{"compound": "rhombohedral MgSc₂GeO₆", "space_group": "R3", "system": "neutral O self-interstitial, supercell size: 40 atoms", "method": "AM05", "calculated widest band gap in the vicinity of the Fermi level [eV]": 4.158, "calculated energy of the lowest unoccupied state relative to the highest occupied state [eV]": 4.158}
{"compound": "Cd5ZnSe5Te", "space_group": "P1", "method": "vdW-DF3-opt1", "calculated widest band gap in the vicinity of the Fermi level [eV]": 0.482, "calculated energy of the lowest unoccupied state relative to the highest occupied state [eV]": 0.482}